Computed values

Task: estimate the v2-sregTM result for a neutral S vacancy defect (4-fold site) in triclinic MnCr$_{2}$S$_{4}$ [P$\bar{1}$, no. 2] (28-atom host supercell).
Answer: M$_{tot}$ per cell 0.006 μB and max. atomic spin moment m$_{s}$ 3.931 μB

Task: estimate the r2SCAN+rVV10 result for Pt substituting for Al in CuAlTe2 [I-42d] (1 in 10) (remark: doubtful).
Answer: M$_{tot}$ per cell 0.000 μB and max. atomic spin moment m$_{s}$ 0.000 μB

Q: What does PBEsol give for a neutral Ga vacancy defect (site 2 of 7) in monoclinic Ga$_{7}$As$_{6}$Sb [Cm, no. 8] (42-atom host supercell) (remark: doubtful)?
A: The M$_{tot}$ per cell is 0.242 μB and the max. atomic spin moment m$_{s}$ is 0.029 μB.

Q: What does HSE06+D3(BJ) give for a tantalum dopant on a tungsten site (site 2 of 2) in trigonal ordered WVS2.5Se1.5 [P3m1, no. 156] (1 in 6)?
A: The M$_{tot}$ per cell is 6.053 μB and the max. atomic spin moment m$_{s}$ is 1.207 μB.

Task: estimate the r2SCAN+rVV10 result for a neutral Si vacancy defect (site 2 of 7) in trigonal ordered Sn$_{0.25}$Ge$_{0.3125}$Si$_{0.4375}$ [P3m1, no. 156] (48-atom host supercell) (remark: doubtful: the moment doesn't fit the electron count, so bands are partly filled on this k-mesh).
Answer: M$_{tot}$ per cell 0.667 μB and max. atomic spin moment m$_{s}$ 0.117 μB

Q: What does MVS give for Ge substituting for N in CaMg2N2 [P-3m1] (1 in 18)?
A: The M$_{tot}$ per cell is 0.993 μB and the max. atomic spin moment m$_{s}$ is 0.254 μB.

Q: What does LDA give for a neutral Cr vacancy in MgMnCr4Se8 [F-43m] (28-atom cell)?
A: The M$_{tot}$ per cell is 28 μB and the max. atomic spin moment m$_{s}$ is 4.458 μB.

Q: What does PBEsol give for a neutral B vacancy (4-fold site) in K3B6O10Cl [R3m] (60-atom cell)?
A: The M$_{tot}$ per cell is 3 μB and the max. atomic spin moment m$_{s}$ is 0.438 μB.

Task: estimate the r2SCAN+rVV10 result for a neutral Sn vacancy defect in monoclinic Cs$_{2}$BaSn$_{2}$Te$_{4}$ [C2/m, no. 12] (27-atom host supercell) (remark: doubtful).
Answer: M$_{tot}$ per cell 0.335 μB and max. atomic spin moment m$_{s}$ 0.163 μB

Task: estimate the PBEsol result for Br substituting for Zn (site 1 of 2) in monoclinic ZnP$_{2}$ (1/16 substitution) (remark: doubtful).
Answer: M$_{tot}$ per cell 0.351 μB and max. atomic spin moment m$_{s}$ 0.048 μB

Task: estimate the HSE06 result for Fe substituting for Zn (site 3 of 3) in MgZn6O7 [I-4m2] (8.33% Fe).
Answer: M$_{tot}$ per cell 4 μB and max. atomic spin moment m$_{s}$ 3.424 μB

Task: estimate the optB88-vdW result for Ti substituting for Y (site 2 of 2) in CaY2ZrO6 [R3] (1 in 8).
Answer: M$_{tot}$ per cell 1 μB and max. atomic spin moment m$_{s}$ 0.772 μB

Task: estimate the HSE06 result for a neutral Se vacancy defect (next to 2 Co and 2 Ti) in monoclinic TiCo$_{2}$Se$_{3}$ [P2$_{1}$/m, no. 11] (24-atom host supercell).
Answer: M$_{tot}$ per cell 15.95 μB and max. atomic spin moment m$_{s}$ 2.104 μB

Q: What does SCAN+rVV10 give for Te substituting for Cu in chalcopyrite CuAlS$_{2}$ (1/8 substitution)?
A: The M$_{tot}$ per cell is 0.997 μB and the max. atomic spin moment m$_{s}$ is 0.284 μB.

Task: estimate the HSE06 result for ZrFe4Au [F-43m].
Answer: M$_{tot}$ per cell 40.61 μB and max. atomic spin moment m$_{s}$ 2.974 μB

Task: estimate the r2SCANh result for Ir substituting for Pd in orthorhombic Mg$_{2}$PdO$_{4}$ [Cmmm, no. 65] (1/4 substitution).
Answer: M$_{tot}$ per cell 1 μB

Task: estimate the PBEsol result for Sc substituting for Cu in 3R-CuAlO$_{2}$ (1/16 substitution) (remark: doubtful).
Answer: M$_{tot}$ per cell 0.198 μB and max. atomic spin moment m$_{s}$ 0.039 μB

Q: What does r²SCAN give for a neutral As vacancy defect in orthorhombic ordered AlP$_{0.75}$As$_{0.25}$ [Pmm2, no. 25] (32-atom host supercell)?
A: The M$_{tot}$ per cell is 1 μB and the max. atomic spin moment m$_{s}$ is 0.076 μB.

Q: What does mTASK give for Pb substituting for Na in tetragonal ordered Cs$_{0.5}$Rb$_{0.5}$NaSe [P4mm, no. 99] (1/8 substitution)?
A: The M$_{tot}$ per cell is 0.999 μB and the max. atomic spin moment m$_{s}$ is 0.292 μB.

Task: estimate the DD-RSH-CAM result for a neutral P vacancy (site 4 of 5) in In5GaP5Sb [Pmm2] (24-atom cell) (remark: doubtful).
Answer: M$_{tot}$ per cell 0.250 μB and max. atomic spin moment m$_{s}$ 0.029 μB

Q: What does LDA give for the neutral Cs self-interstitial in orthorhombic Cs$_{2}$TiSb$_{2}$ [Ibam, no. 72] (30-atom host supercell)?
A: The M$_{tot}$ per cell is 0.993 μB and the max. atomic spin moment m$_{s}$ is 0.364 μB.

Task: estimate the LDA result for F substituting for O (site 7 of 8) in triclinic SiO$_{2}$ [P1, no. 1] (1/16 substitution).
Answer: M$_{tot}$ per cell 1 μB and max. atomic spin moment m$_{s}$ 0.309 μB

Q: What does PBEsol give for neutral Fe on the Ta site in cubic Ba$_{2}$FeTaO$_{6}$ [Fm$\bar{3}$m, no. 225] (40-atom host supercell) (remark: not the ground state; doubtful: the moment doesn't fit the electron count, so bands are partly filled on this k-mesh)?
A: The M$_{tot}$ per cell is 22.33 μB and the max. atomic spin moment m$_{s}$ is 3.918 μB.

Q: What does BEEF-vdW give for Ga substituting for Sn (site 1 of 2) in trigonal Sn$_{2}$PtS$_{3}$Se$_{3}$ [P3m1, no. 156] (25% Ga doping) (remark: doubtful)?
A: The M$_{tot}$ per cell is 0.255 μB and the max. atomic spin moment m$_{s}$ is 0.138 μB.

Task: estimate the vdW-DF result for a neutral Zn vacancy (next to 3 Se and 1 Te) in Zn4Se3Te [Amm2] (32-atom cell) (remark: doubtful: the moment doesn't fit the electron count, so bands are partly filled on this k-mesh).
Answer: M$_{tot}$ per cell 0.867 μB and max. atomic spin moment m$_{s}$ 0.299 μB

Task: estimate the r²SCAN result for Si substituting for Ni in Ni3In [P63/mmc] (1 in 18) (remark: doubtful).
Answer: M$_{tot}$ per cell 0.000 μB

Task: estimate the LDA result for a neutral H interstitial defect in monoclinic PbAl$_{2}$TiO$_{6}$ [C2/c, no. 15] (40-atom host supercell).
Answer: M$_{tot}$ per cell 1 μB and max. atomic spin moment m$_{s}$ 0.231 μB

Q: What does PBEsol+SOC give for N substituting for O in cubic Ba$_{2}$UNiO$_{6}$ [Fm$\bar{3}$m, no. 225] (1/18 substitution)?
A: The M$_{tot}$ per cell is 5.011 μB, the max. atomic spin moment m$_{s}$ is 1.443 μB and the largest absolute orbital contribution to an atom's magnetic moment is 0.194 μB.

Q: What does PBEsol give for Ni substituting for Mn in tetragonal Rb$_{2}$MnF$_{5}$ [P4/mmm, no. 123] (1/4 substitution) (remark: doubtful: the moment doesn't fit the electron count, so bands are partly filled on this k-mesh)?
A: The M$_{tot}$ per cell is 2.318 μB and the max. atomic spin moment m$_{s}$ is 3.240 μB.

Task: estimate the r²SCAN result for a neutral F interstitial defect in rhombohedral B$_{2}$PSb [R3m, no. 160] (32-atom host supercell) (remark: doubtful: the moment doesn't fit the electron count, so bands are partly filled on this k-mesh).
Answer: M$_{tot}$ per cell 0.773 μB and max. atomic spin moment m$_{s}$ 0.075 μB

Q: What does r²SCAN give for Cr substituting for Si in chalcopyrite MgSiAs$_{2}$ (1/16 substitution)?
A: The M$_{tot}$ per cell is 2 μB and the max. atomic spin moment m$_{s}$ is 2.497 μB.

Q: What does PBEsol give for a neutral Rb vacancy (13-fold site) in Rb5RhSeO2 [P4/mmm] (36-atom cell)?
A: The M$_{tot}$ per cell is 7 μB and the max. atomic spin moment m$_{s}$ is 0.885 μB.